First-principles data

MgTi₂C(11-20) surface (#160), 9.2 Å film / r²SCAN / mean distance to the nearest neighbour: 2.287 Å / distance between the film's outermost nuclei: 7.619 Å / shortest distance between two atoms: 1.966 Å
V₃CrMn (#15) / SOGGA / density of states within about 0.4 eV of the Fermi level: 0.811 states/eV per atom